Simulation summary

Task: estimate the DFT (r2SCAN) result for an extra H atom in amorphous TaC (mean over cells, without zero-point energy) (remark: not checked against measurements; the glass itself settled at a site, which makes this unsure; for H in metallic glasses such barriers are mostly above the measured ones; a learned potential made the glass).
Answer: diffusion activation energy ED 1.59 eV

Q: What does RPBE on rescaled r2SCAN geometries give for one additional F atom incorporated in an amorphous Ir45Ta55 matrix (single cell, bottleneck of the minimum-barrier percolating pathway, d(Ta) = 2.03, 2.12, 2.15, 2.40 Å, no zero-point correction) (remark: not checked against measurements; a site's energy may be too low, if the glass itself settled; a most stable site has a host atom moved to another place, and a lower one may have been missed; for H in metallic glasses such barriers are mostly above the measured ones; a learned potential made the glass)?
A: The diffusion activation energy ED is 2.18 eV.

Task: estimate the DFT (r2SCAN) result for one additional Br atom incorporated in an amorphous W2N matrix (in one cell, at the highest saddle of the easiest endless path, with nearby atoms W 2.37, W 2.38, W 2.43, N 2.46, N 2.50, W 2.92, W 3.00 Å away, without zero-point energy) (remark: not checked against measurements; a site's energy may be too low, if the glass itself settled; the glass itself settled at a saddle, which makes this unsure; a most stable site has a host atom moved to another place, and a lower one may have been missed; an unconverged hop may be higher; for H in metallic glasses such barriers are mostly above the measured ones; a learned potential made the glass).
Answer: diffusion activation energy ED 4.64 eV

Q: What does DFT (r2SCAN) give for one additional O atom incorporated in an amorphous TiB2 matrix (one amorphous cell, bottleneck saddle of the minimum-barrier percolation path, B 1.45 Å, Ti 1.95 Å, Ti 2.06 Å, Ti 2.43 Å nearby, zero-point energy excluded) (remark: not checked against measurements; the glass itself settled at a site, which makes this unsure; the glass itself settled at a saddle, which makes this unsure; a most stable site has a host atom moved to another place, and a lower one may have been missed; an unconverged hop may be higher; a lower path may have been missed; for H in metallic glasses such barriers are mostly above the measured ones; a learned potential made the glass)?
A: The diffusion activation energy ED is 4.79 eV.

Task: estimate the PBEsol on rescaled r2SCAN geometries result for one additional O atom incorporated in an amorphous Ru46W28N26 matrix (zero-point energy omitted, average of the model structures) (remark: not checked against measurements; the glass itself settled at a site, which makes this unsure; a most stable site has a host atom moved to another place, and a lower one may have been missed; leaves out a cell with no converged saddle; for H in metallic glasses such barriers are mostly above the measured ones; a learned potential made the glass).
Answer: diffusion activation energy ED 2.24 eV

Task: estimate the RPBE on rescaled r2SCAN geometries result for one additional B atom incorporated in an amorphous WSi2 matrix (one amorphous cell, bottleneck saddle of the minimum-barrier percolation path, Si 1.96 Å, W 2.08 Å, W 2.13 Å, W 2.18 Å nearby, zero-point energy excluded) (remark: not checked against measurements; the glass itself settled at a site, which makes this unsure; a site's energy may be too low, if the glass itself settled; a most stable site has a host atom moved to another place, and a lower one may have been missed; for H in metallic glasses such barriers are mostly above the measured ones; a learned potential made the glass).
Answer: diffusion activation energy ED 2.19 eV

Q: What does DFT (r2SCAN) give for one additional Cl atom incorporated in an amorphous W2C matrix (in one cell, at the highest saddle of the easiest endless path, with nearby atoms W 2.26, W 2.32, W 2.36, W 2.43, C 2.58 Å away, without zero-point energy) (remark: not checked against measurements; the glass itself settled at a saddle, which makes this unsure; a most stable site has a host atom moved to another place, and a lower one may have been missed; for H in metallic glasses such barriers are mostly above the measured ones; a learned potential made the glass)?
A: The diffusion activation energy ED is 4.53 eV.

Task: estimate the PBEsol on rescaled r2SCAN geometries result for an extra N atom in amorphous Mo2C (in one cell, at the highest saddle of the easiest endless path, with nearby atoms Mo 1.87, Mo 1.98, Mo 2.05 Å away, without zero-point energy) (remark: not checked against measurements; a saddle's energy may be too low, if the glass itself settled; a most stable site has a host atom moved to another place, and a lower one may have been missed; for H in metallic glasses such barriers are mostly above the measured ones; a learned potential made the glass).
Answer: diffusion activation energy ED 2.65 eV

Task: estimate the RPBE on rescaled r2SCAN geometries result for an extra O atom in amorphous Mo2C (in one cell, at the highest saddle of the easiest endless path, with nearby atoms Mo 1.96, Mo 1.99, Mo 2.16, C 2.24, Mo 2.40 Å away, without zero-point energy) (remark: not checked against measurements; a most stable site has a host atom moved to another place, and a lower one may have been missed; for H in metallic glasses such barriers are mostly above the measured ones; a learned potential made the glass).
Answer: diffusion activation energy ED 2.48 eV

Task: estimate the DFT (r2SCAN) result for one additional F atom incorporated in an amorphous W36Si14N50 matrix (zero-point energy omitted, average of the model structures) (remark: not checked against measurements; the glass itself settled at a site, which makes this unsure; a most stable site has a host atom moved to another place, and a lower one may have been missed; a cell of the glass isn't fully settled; the settled glass's own saddles weren't calculated, which makes the barrier unsure; an unconverged hop may be higher; for H in metallic glasses such barriers are mostly above the measured ones; a learned potential made the glass).
Answer: diffusion activation energy ED 3.72 eV

Q: What does RPBE on rescaled r2SCAN geometries give for an extra N atom in amorphous TaC (in one cell, at the highest saddle of the easiest endless path, with nearby atoms Ta 1.91, Ta 1.98, Ta 2.00 Å away, without zero-point energy) (remark: not checked against measurements; the glass itself settled at a site, which makes this unsure; a cell of the glass isn't fully settled; the settled glass's own saddles weren't calculated, which makes the barrier unsure; a most stable site has a host atom moved to another place, and a lower one may have been missed; the chain of hops may not join up in DFT; for H in metallic glasses such barriers are mostly above the measured ones; a learned potential made the glass)?
A: The diffusion activation energy ED is 3.85 eV.

Task: estimate the DFT (r2SCAN) result for an extra C atom in amorphous Ti35Si22N43 (in one cell, at the highest saddle of the easiest endless path, with nearby atoms Si 1.87, Ti 1.97, Ti 1.98 Å away, without zero-point energy) (remark: not checked against measurements; a site's energy may be too low, if the glass itself settled; a cell of the glass isn't fully settled; the settled glass's own saddles weren't calculated, which makes the barrier unsure; a most stable site has a host atom moved to another place, and a lower one may have been missed; for H in metallic glasses such barriers are mostly above the measured ones; a learned potential made the glass).
Answer: diffusion activation energy ED 2.14 eV